| compound | method | remark | activation barrier from the adsorbed reactant [eV] |
|---|---|---|---|
| SiHOC(CH3)(CHC(CH3)(O))* → SiOC(CH3)(CHC(CH3)(O))* + H* on Ir(111) | rev-vdW-DF2 | this method missed its lab check | 0.37 |